DFT results

When tetragonal ordered Hf0.25Zr0.75N in P4/mmm is calculated with HISS, the electronic density of states near the Fermi level (within about 0.4 eV) is 0.274 states/eV per atom.